Computed values

compound, method, remark, segregation energy referenced to the identical defect in bulk MoSi2 (negative values favor segregation) [eV]
diffusion of the Si vacancy along the (114)[1-10] symmetric tilt grain boundary in C11b MoSi2, r²SCAN, not checked against measurements, -2.02